Computed values

We ran HSE06 on r²SCAN geometries on an O atom (bonded to 2 In and 1 Zn; 2.71 Å from the defect) at an O vacancy holding one H (charge +1; as H on metal; the missing O was bonded to 1 Ga and 3 Zn; nearest metals Ga at 1.8 Å, Zn at 2.1 Å, Zn at 2.3 Å, Zn at 2.8 Å and Zn at 2.9 Å) in amorphous InGaZnO4 (cooled at 270 K/ps) (remark: such values missed their lab check; a learned potential made the glass) and found that its quadrupole coupling C_Q of ¹⁷O is 4.58 MHz.
We ran HSE06 on r²SCAN geometries on an O atom (bonded to 1 In and 2 Ga; 2.74 Å from the defect) at interstitial H (charge +1; as a hydroxyl; nearest metals Ga at 2.5 Å, Ga at 2.7 Å, In at 2.7 Å, In at 2.7 Å and Ga at 2.8 Å) in amorphous oxide of In and Ga in the atomic ratio 1:1 (remark: such values missed their lab check; a learned potential made the glass) and found that its quadrupole coupling C_Q of ¹⁷O is 6.33 MHz.
When an O atom (bonded to 1 In, 1 Ga and 1 Zn at 1.81 to 2.08 Å) in amorphous 1:2:1 indium-gallium-zinc oxide (defect-free, quenched sample 1) is calculated with DFT (r2SCAN) (remark: such values missed their lab check; a learned potential made the glass), the quadrupole coupling C_Q of ¹⁷O is 4.96 MHz and the field-gradient asymmetry η is 0.40.
When an O atom (bonded to 1 In and 3 Zn; 2.82 Å from the defect) at interstitial H (charge -1; as a hydroxyl; nearest metals Zn at 2.4 Å, Zn at 2.4 Å, Zn at 2.6 Å, Ga at 2.7 Å and Ga at 2.8 Å) in amorphous In-Ga-Zn oxide (In:Ga:Zn = 1:3:6) is calculated with DFT (r2SCAN) (remark: such values missed their lab check; a learned potential made the glass; metals trap two of the electrons, and in HSE06 such forms are almost never as stable as charge +1; includes a lasting rearrangement of the glass), the quadrupole coupling C_Q of ¹⁷O is -3.52 MHz and the field-gradient asymmetry η is 0.74.
We ran HSE06 on r²SCAN geometries on an O atom (neighbours Zn at 1.95 Å (which has 4 O), In at 2.02 Å (5 O), In at 2.04 Å (4 O); 2.39 Å from the defect) at an O vacancy (charge +2; the missing O was bonded to 3 In and 1 Zn; nearest metals In at 2.3 Å, Zn at 2.5 Å, In at 2.7 Å, In at 3.2 Å and In at 3.3 Å) in amorphous oxide of In and Zn in the atomic ratio 1:2 (remark: such values missed their lab check; a learned potential made the glass) and found that its quadrupole coupling C_Q of ¹⁷O is 5.77 MHz and its field-gradient asymmetry η is 0.43.
When an O atom (bonded to 2 In and 1 Ga; 3.11 Å from the defect) at interstitial H (charge -1; as a hydroxyl; nearest metals In at 2.3 Å, In at 2.4 Å, In at 2.4 Å, In at 2.8 Å and In at 2.9 Å) in amorphous In-Ga-Zn oxide (In:Ga:Zn = 3:1:2) is calculated with HSE06 on r²SCAN geometries (remark: such values missed their lab check; a learned potential made the glass; it may ionize in a larger cell; metals trap two of the electrons, and in HSE06 such forms are almost never as stable as charge +1), the quadrupole coupling C_Q of ¹⁷O is 5.69 MHz.